Computed values

the reaction Hf(N(CH3)2)4(NH3)* → Hf(N(CH3)2)4(NH2)* + H* on Hf/N-terminated HfN(100) was studied in RPBE//rev-vdW-DF2 (remark: this method puts whole depositions too far uphill), where its reaction energy at infinite separation of the adsorbed species equals -1.91 eV.